First-principles data

Formula & Symmetry & Theory & Result \\
\hline
Mg$_{3}$CrRh$_{4}$ & P4/mmm, no. 123 & DFT (r2SCAN) & principal component of the electric field gradient at the chromium site -0.21 ×10²¹ V/m²; Cr-site field-gradient asymmetry parameter 0.00; Cr quadrupolar coupling constant C$_{Q}$ (absolute value) 0.765 MHz; highest pure quadrupole resonance frequency of chromium 0.382 MHz; principal component of the electric field gradient at the rhodium site 2.00 ×10²¹ V/m²; Rh-site field-gradient asymmetry parameter 0.71 \\
gadolinium disilicide & I4$_{1}$/amd, no. 141 & DFT (r2SCAN) & principal component of the electric field gradient at the gadolinium site 1.91 ×10²¹ V/m²; Gd-site field-gradient asymmetry parameter 0.07; Gd quadrupolar coupling constant C$_{Q}$ (absolute value) 58.5 MHz; highest pure quadrupole resonance frequency of gadolinium 29.3 MHz; principal component of the electric field gradient at the silicon site -2.35 ×10²¹ V/m²; Si-site field-gradient asymmetry parameter 0.23 \\
Sc$_{4}$Ga$_{2}$S & C2/m, no. 12 & DFT (r2SCAN) & Sc 3d orbital occupancy per atom 1.9; centre of gravity of the occupied Sc 3d states with respect to the Fermi energy -1.72 eV; Ga 4s orbital occupancy per atom 1.2; centre of gravity of the occupied Ga 4s states with respect to the Fermi energy -6.42 eV; Ga 4p orbital occupancy per atom 2.7; centre of gravity of the occupied Ga 4p states with respect to the Fermi energy -1.99 eV \\
Mg$_{3}$Mn$_{2}$O$_{8}$ & Cmce, no. 64 & r²SCAN+U & formation energy -2.11 eV/atom \\
BiMn2O2(PO4) & Pnma & r²SCAN+U shifted to the HSE06 gap & lowest photon energy with direct absorption coefficient α$_{dir}$ ≥ 1 μm⁻¹ 4.44 eV; calculated absorption threshold measured from the band-gap energy 1.10 eV; lowest photon energy with direct absorption coefficient α$_{dir}$ ≥ 10 μm⁻¹ 5.16 eV; direct optical absorption coefficient α at λ = 589 nm 0.00 per μm; ideal solar cell efficiency for a 0.5 μm thick absorber with direct absorption only 0.4 % \\
MgTaPt$_{2}$ & P4/mmm, no. 123 & DFT (r2SCAN) & formation energy -0.80 eV/atom \\
AgAlGeO$_{4}$ & I$\bar{4}$, no. 82 & hybrid DFT (HSE06) & calculated E$_{g}$ 3.46 eV \\
Sc$_{8}$CO$_{3}$N$_{3}$ & R$\bar{3}$m, no. 166 & DFT (r2SCAN) & interband contribution to ε$_{2}$ at 3 eV 3.3; interband contribution to ε$_{2}$ at 5 eV 5.5 \\
Ni$_{2}$Pt$_{6}$B & Fm$\bar{3}$m, no. 225 & DFT (r2SCAN) & principal component of the electric field gradient at the nickel site 11.8 ×10²¹ V/m²; Ni-site field-gradient asymmetry parameter 0.00; Ni quadrupolar coupling constant C$_{Q}$ (absolute value) 46.3 MHz; highest pure quadrupole resonance frequency of nickel 23.1 MHz; principal component of the electric field gradient at the boron site -0.03 ×10²¹ V/m² \\
Sc$_{3}$PdPtIn$_{3}$ & P$\bar{6}$, no. 174 & DFT (r2SCAN) & Pd quadrupolar coupling constant C$_{Q}$ (absolute value) 167 MHz; highest pure quadrupole resonance frequency of palladium 50.0 MHz; principal component of the electric field gradient at the indium site -10.3 ×10²¹ V/m²; In-site field-gradient asymmetry parameter 0.51; In quadrupolar coupling constant C$_{Q}$ (absolute value) 192 MHz; highest pure quadrupole resonance frequency of indium 31.3 MHz \\
Mg4Au3Zn & P4/mmm & DFT (r2SCAN) & formation energy -0.48 eV/atom \\
ordered YTe$_{0.25}$Se$_{0.75}$ & Pm$\bar{3}$m, no. 221 & hybrid DFT (HSE06) & calculated E$_{g}$ 0.00 eV \\